First-principles data

Hf2TiNb4C5 [C2/m] by r2SCAN meta-GGA -> shear modulus 132 GPa, Young's modulus 330 GPa
yttrium oxysulfide (Y2O2S) [P63/mmc, #194] by r2SCAN meta-GGA -> bulk modulus 127 GPa